* TaSiC$_{2}$ [R3m], (11-20) slab, slab thickness = 6.4 Å: PBEsol EA 4.16 eV
* Nb$_{2}$O$_{5}$ [Pmmn], (010) slab, slab thickness = 6.4 Å: HSE06@PBE EA 3.17 eV; vs measured: Nb2O5 (phase not stated): electron affinity = 4.33 eV
* InS [P-6m2], two-dimensional structure, number of layers: 4: r2SCAN+D3(BJ) EA 4.63 eV
* CuPt-ordered GaAlAs2 [R3m], (11-20) surface, 8.1 Å film: WC EA 3.99 eV